Calculated properties

According to rev-vdW-DF2, the reaction HCOOH* → CHOH* + O* on Mo(321) precovered with 1.8 acac per nm² (1.67 nm² cell, acac: acetylacetonate) (remark: this method missed its lab check on clean surfaces' barriers; the layer has a lower arrangement that the search missed; the clean surface's cell may differ in width) has an energy of the transition state less that on the clean surface, both relative to the gas of 0.19 eV.
At the optB88-vdW//rev-vdW-DF2 level, the reaction Si2Cl6* → 2 SiCl3* on Si-terminated CoSi2(111) precovered with 0.7 iPr-dad per nm² (1.49 nm² cell, iPr-dad: 1,4-diisopropyl-1,4-diazabutadiene) (remark: the same calculation in rev-vdW-DF2 missed its lab check on clean surfaces' barriers; only an estimate, as no saddle converged; the clean surface's cell may differ in width; the clean surface's value is doubtful) shows an energy of the transition state less that on the clean surface, both relative to the gas of -0.67 eV.